Computed values

According to r2SCAN, AuCu3Ga4La2 [P-4m2, no. 115] has a density of states at the Fermi energy of 0.60 per eV per atom.

According to r2SCAN, Ti2PdAl [P4/mmm] has a density of states at the Fermi energy of 0.57 per eV per atom.

At the r2SCAN level, Ba2MgPt4Sb3 [P-4m2, no. 115] shows a density of states at the Fermi energy of 0.44 per eV per atom.

According to r2SCAN, Cu2Ge4Sc3 [C2/m, no. 12] has a density of states at the Fermi energy of 0.28 per eV per atom.

According to r2SCAN, Co3Ge2Y [P6/mmm, no. 191] has a density of states at the Fermi energy of 0.39 per eV per atom.

According to r2SCAN, AuCu5 [Cm, no. 8] has a density of states at the Fermi energy of 0.29 per eV per atom.

At the r2SCAN level, Rb2AgHgF6 [Fm-3m] shows a density of states at the Fermi energy of 0.22 per eV per atom.

At the r2SCAN level, AlTiZn [P-6m2, no. 187] shows a density of states at the Fermi energy of 0.39 per eV per atom.

At the r2SCAN level, Al2Ni5 [Cccm, no. 66] shows a density of states at the Fermi energy of 0.50 per eV per atom.

At the r2SCAN level, Cr5Mo3 [Cmmm, no. 65] shows a density of states at the Fermi energy of 0.29 per eV per atom.

According to r²SCAN+rVV10, InPu3Rb3S8 [R-3m, no. 166] has a density of states at the Fermi energy of 0.55 per eV per atom.

At the r2SCAN level, Cr3Co5 [Cmmm] shows a density of states at the Fermi energy of 0.59 per eV per atom.

At the r2SCAN level, La3Sc [I4/mmm, no. 139] shows a density of states at the Fermi energy of 1.30 per eV per atom.

At the r2SCAN level, PtRuTi [Amm2, no. 38] shows a density of states at the Fermi energy of 0.71 per eV per atom.

According to r²SCAN+rVV10, CeNa2Se4Sn [P2/m, no. 10] has a density of states at the Fermi energy of 0.93 per eV per atom.

At the r2SCAN level, Ti3Pt2Ga [P4/mmm] shows a density of states at the Fermi energy of 0.55 per eV per atom.